First-principles data

With band alignment in G0W0 (on r2SCAN's bands), we obtain for the (0001) face of β-hafnium chloronitride an ionisation energy by G0W0 of 7.64 eV and an electron affinity by G0W0 at the most stable face of 4.08 eV.
Calculations on the (-131) face of Pb3Mg4TiO12 (P1, triclinic) with band alignment in G0W0 (on r2SCAN's bands) yield an ionisation energy by G0W0 of 8.40 eV and an electron affinity by G0W0 at the most stable face of 5.48 eV.
With band alignment in G0W0 (on r2SCAN's bands), we obtain for the (010) surface of ZnMoO4 (P2/c) an ionisation energy by G0W0 of 8.08 eV and an electron affinity by G0W0 at the most stable face of 4.50 eV.
With band alignment in G0W0 (on r2SCAN's bands), we obtain for the (001) face of lutetium oxide iodide (P4/nmm, tetragonal) an ionisation energy by G0W0 of 7.68 eV and an electron affinity by G0W0 at the most stable face of 2.53 eV.